Computed values

formula	symmetry	functional	average DOS within approximately ±0.4 eV of the Fermi level [states/eV per atom]
ZrBe5	R32	DFT (PBEsol)	0.317